Calculations on the Ti_Hf substitutional defect in the Mo(110)/m-HfO2(010)/Mo(110) heterostructure (interface 1, 2.6 Å from the electrode's outermost plane, site bonded to 1 Mo and 5 O, 9.4×10¹³ /cm²) with DFT-HSE06 (remark: one site in one model; a hybrid's energy for a metal is a doubtful reference; not checked against measurements) yield a formation energy at the electrode's Fermi level (against hcp Ti and hcp Hf) of 0.82 eV.

With DFT-HSE06, we obtain for interstitial F in a stack of monoclinic HfO2(010) between TiN(001) electrodes with 7.5 more O per nm² (2.4 Å inside the electrode from interface 1, 9.4×10¹³ per cm²) (remark: one site in one model; the defect moves or rebonds away from this site; includes a wider rearrangement of the stack; not checked against measurements) a formation energy at the electrode's Fermi level (against F2 molecules) of -1.10 eV.

With DFT-PBEsol, we obtain for fluorine on the nitrogen site in an amorphous HfO2/amorphous SiO2 stack between TiN(001) electrodes with 1.7 excess oxygen atoms per nm² (in the electrode's outer plane at interface 1 (with the amorphous HfO2), at a site bonded to 5 Ti, 8.6×10¹³ per cm²) (remark: one site in one model; not checked against measurements) a formation energy at the electrode's Fermi level (against F2 molecules and N2 molecules) of -1.74 eV.

Calculations on an O vacancy in a stack of monoclinic HfO2(001) between Ti3AlC(001) electrodes (9.3 Å from the electrode's outer plane at interface 2, in the monoclinic HfO2, at a site bonded to 4 Hf, 7.5×10¹³ per cm²) with DFT-r2SCAN (remark: one site in one model; not checked against measurements) yield a formation energy at the electrode's Fermi level (against O2 molecules) of 6.78 eV, a scavenging energy to move this site's O into the electrode (negative if favourable) (between the electrode's inner atoms) of 2.62 eV, a scavenging energy to move this site's O into the electrode (negative if favourable) (in a vacancy of C that the electrode already has) of 1.16 eV and an energy to move this site's O to the nearer interface (negative if favourable) of 1.39 eV.

With DFT-HSE06, we obtain for interstitial F in a stack of amorphous SiO2 between TaN(001) electrodes with 4.0 extra O per nm² (1.7 Å from the outermost atomic plane of the electrode at interface 1, 8.0×10¹³ cm⁻²) (remark: one site in one model; not checked against measurements) a formation energy at the electrode's Fermi level (against F2 molecules) of -4.07 eV.